First-principles data

- SrB4S7 in Pmn21, at a temperature of 300 K: r2SCAN third-order force as a percentage of the second-order force for classical thermal displacements 13, Γ_4ph as a percentage of Γ_total for heat-carrying phonons 7, 100 × κC/(κP + κC) 6
- Cs2Te5 in Cmcm, at a temperature of 300 K: r²SCAN+rVV10 third-order force as a percentage of the second-order force for classical thermal displacements 25, Γ_4ph as a percentage of Γ_total for heat-carrying phonons 11, 100 × κC/(κP + κC) 19
- Tm2SiO5 in P21/c, at a temperature of 600 K: r2SCAN third-order force as a percentage of the second-order force for classical thermal displacements 19, Γ_4ph as a percentage of Γ_total for heat-carrying phonons 13, 100 × κC/(κP + κC) 29
- IrLa6O12 in R-3, at a temperature of 600 K: r2SCAN third-order force as a percentage of the second-order force for classical thermal displacements 21, Γ_4ph as a percentage of Γ_total for heat-carrying phonons 9, 100 × κC/(κP + κC) 24